Lu-doped wurtzite Al0.67Sc0.33N with Lu on 16.7% of cation sites, zero pressure, single Al24Sc16Lu8N48 SQS realization, uniform (no nucleation or domain walls) switching through the layered hexagonal structure by r2SCAN+rVV10 -> mean distance moved by the anions relative to the cations 0.893 angstrom, Z* of an anion averaged over its travel -3.09 e
wurtzite AlN with Lu on 16.7% of the cation sites, (0001) film at -3% biaxial strain, one quasi-random Al40Lu8N48 cell, uniform polarization reversal through the layered hexagonal structure by r2SCAN+rVV10 -> mean distance moved by the anions relative to the cations 1.285 angstrom, Z* of an anion averaged over its travel -2.90 e
polar orthorhombic ZrO2 (space group 29) with cation-site Sc at 6.25% and compensating O vacancies on 1.56% of the O sublattice, (001)-oriented film at +1% epitaxial strain, biaxial, one Zr30Sc2O63 special quasirandom structure, uniform switching in which polar layers become spacers and vice versa by r2SCAN+rVV10 -> mean distance moved by the anions relative to the cations 0.519 angstrom, Z* of an anion averaged over its travel -1.93 e
polar orthorhombic Hf0.5Zr0.5O2 with Ti substituting for 6.25% of the cations, (001)-oriented film at -1% epitaxial strain, biaxial, one Hf15Zr15Ti2O64 special quasirandom structure, uniform switching in which polar layers become spacers and vice versa by r2SCAN+rVV10 -> mean distance moved by the anions relative to the cations 0.588 angstrom, Z* of an anion averaged over its travel -2.00 e